Task: estimate the ωB97M-V/SMD//B3LYP-D4 result for the third transition state in the aqueous oxidation of the Si-Si bond of SiHF2-SiH3 (a cluster model of silicon) by H2O2 with F⁻ (3 further explicit waters, etchant at 1 mol/L, its parts already together, multistep oxidation; at this point: Si-O forms, Si-Si breaks, O-O breaks and 3 H transfers).
Answer: Wiberg bond index (WBI) for the Si-Si bond to the departing group 0.69, intrinsic atomic orbital (IAO) charge on the Si center 1.45 e and IAO charge q(Si) of the leaving atom 0.26 e

Q: What does ωB97M-V/SMD//B3LYP-D4 give for the second transition state in the aqueous cleavage of the Si-Si bond of Si(OH)3-Si(OH)3 (a cluster model of silicon) by water (3 further explicit waters, in pure water, associative path; at this point: Si-Si breaks)?
A: The Wiberg bond index (WBI) for the Si-Si bond to the departing group is 0.40, the intrinsic atomic orbital (IAO) charge on the Si center is 1.75 e and the IAO charge q(Si) of the leaving atom is 1.06 e.

Task: estimate the ωB97M-V/SMD//B3LYP-D4 result for the first intermediate in the aqueous cleavage of the Si-Si bond of Si(OH)3-SiH2PH2 (a cluster model of phosphorus-doped silicon) by HF (3 further explicit waters, etchant at 1 mol/L, associative path; at this point: adduct).
Answer: Wiberg bond index (WBI) for the Si-Si bond to the departing group 0.85, intrinsic atomic orbital (IAO) charge on the Si center 1.56 e, IAO charge q(Si) of the leaving atom 0.27 e and WBI(Si–F, new bond) 0.45